First-principles data

Calculations on Rb2ReF6 in Fm-3m with r2SCAN yield a formation energy of -2.75 eV/atom.